Within GAM, KBiSeTe (R3m) (remark: doubtful) is found to have a hole mass (harmonic mean over directions) of 1.938 m_e.
Within LDA, HgN2 (C2/m) is found to have a hole mass (harmonic mean over directions) of 0.473 m_e.